{"compound": "initially bare a-HfO₂ after replacement of 0.8 O/nm² with Br (2 Br per O replaced)", "system": "reaction O(surface) + Br2(g) → 2 Br(surface) + 1/2 O2(g), 1.20 nm² cell", "method": "RPBE//r²SCAN+rVV10", "remark": "not checked against measurements; one patch of a glass that a learned potential made", "cumulative average reaction energy up to this coverage, starting from zero [eV]": -0.34}
{"compound": "Cu(111) + 9.1 H/nm² (adsorbed on the bare surface)", "system": "reaction H(g) → H(surface), 0.66 nm² cell", "method": "r²SCAN+rVV10", "remark": "this method missed its lab check", "cumulative average reaction energy up to this coverage, starting from zero [eV]": -2.70}